DFT results

When Mo3TaS7Te in Pm is calculated with rev-vdW-DF2, the E_form is -0.97 eV atom⁻¹.
When Li2NbO6Ta in R3, No. 146 is calculated with HSE06 hybrid DFT, the E_form is -2.73 eV atom⁻¹.
We ran BEEF-vdW on S8Ta2TiV in P2/m, No. 10 and found that its E_form is -1.11 eV atom⁻¹.
We ran rev-vdW-DF2 on Li2RuBr6 in R-3 and found that its E_form is -1.08 eV atom⁻¹.